PBEsol ΔSCF on r2SCAN geometries predicts that a Mg-for-Si substitution neighboring a vanadium-for-Si substitution in 4H-SiC (4H polytype, charge -1, on the Si site with 4 C at 1.88 to 1.89 Å and the Si site with 4 C at 1.89 to 1.90 Å, atom: V with 4 C at 1.82 to 1.96 Å, part of the defect) (remark: such values missed their lab check, which had only other elements; less sure, as charge may have moved towards the hole) has a V 2p core-level binding-energy shift relative to vanadium (V) on the Si site at charge +1 of -1.07 eV.